First-principles data

According to SevenNet-l3i5+D3(BJ) (machine-learned potential), SrCaTiMnO6 (Pmmm) (remark: doubtful: the cell and its end members may not have kept one structure) has an energy of mixing from Sr2TiMnO6 and Ca2TiMnO6 in the P4/mmm structure of 0.426 meV/atom.